DFT results

tetragonal Ni2TeS in P4/nmm; r²SCAN+rVV10; V/N: 18.3 Å³/atom
hexagonal Mn2B5 in P6_3/mmc; DFT (PBEsol); magnetic moment per atom: 0.00 Bohr magnetons per atom
monoclinic LaMnSnO5 in Pc; r²SCAN+U; formation energy per atom: -2.59 eV/atom
rhombohedral Zr3O5Se in R-3m; r²SCAN+rVV10; modulus of rigidity: 50 GPa; elastic modulus (E): 128 GPa
MnFeAl2 in P4/mmm, no spin; r2SCAN meta-GGA; V/N: 11.8 Å³/atom
beta-PdCu; OFR2; theoretical density: 10.85 g/cc; electronic DOS g(E_F): 0.70 per eV per atom
rhombohedral Ca2NiMoO6 in R3; r²SCAN+U; maximum on-site magnetic moment: 1.66 Bohr magnetons; magnetic polarization J: 0.00 T; energy advantage of parallel spin alignment over the best alternative arrangement: -2 meV per magnetic atom
V2MoO5 in C2/c; HSE06 hybrid DFT; calculated minimum vertical gap between the valence and conduction bands: 1.64 eV; theoretical density: 5.34 g/cc